Calculated properties

CoCrS2Br2 (P21/m), sheet, 1 layer by vdW-DF -> ionization energy 5.74 eV
TaMoAs2 (P-3m1, trigonal), (10-10) surface plane, 5.7 Å slab by r²SCAN -> density of states within about 0.2 eV of the Fermi level 0.766 states/eV per atom
YSO (Cmce, orthorhombic), neutral copper interstitial (Cu_i), 36-atom supercell by r²SCAN -> calculated gap between filled and empty levels 0.000 eV
Sr4Mg3Zn2, (110)-oriented slab, thickness ≈ 8 Å, indices referred to the ordered cell, In substituted for the outermost Zn by mBEEF -> density of states within about 0.2 eV of the Fermi level 0.854 states/eV per atom
Ir2RhS8 (P-1, triclinic) by r²SCAN -> mean distance from Rh to its 6 nearest neighbours 2.381 Å
CaPdZnGa (R3m, rhombohedral), (11-20) surface plane, 8.7 Å slab by PBEsol -> density of states within about 0.2 eV of the Fermi level 0.674 states/eV per atom
Zr4Ta2C5 (C2/m) by PBEsol -> volume 13.1 Å³/atom
ScIn7N8 (C2/m, monoclinic) by PBEsol -> calculated widest gap near the Fermi level 0.361 eV, calculated gap between filled and empty levels 0.361 eV
CsTlF2 (C2/m, monoclinic) by HSE06 -> calculated smallest direct gap 4.910 eV
Ba5SSe4 (Immm, orthorhombic) by MACE-MPA-0 (machine-learned potential) -> volume 36.4 Å³/atom
Ti2TaNi2Al5 (P4/mbm, tetragonal), (100) surface plane, 12.9 Å slab by PBEsol -> surface energy 1.77 J/m2
Ag2CdGeS4 (I-42m, tetragonal), (100) surface plane, 8.4 Å slab by PBEsol -> electron affinity 5.18 eV